Simulation summary

r2SCAN gives MgIn₂GeN₄ (I4̄, tetragonal) a theoretical smallest direct gap of 1.267 eV. HSE06 gives Zr₃TiSi₄ (Cm, monoclinic) a density of states within about 0.4 eV of the Fermi level of 0.286 states/eV per atom, a highest zone-centre vibration of the computed cell of 439.6 cm⁻¹ and an energy of mixing from ZrSi and TiSi in the Cmcm structure of 33.97 meV/atom.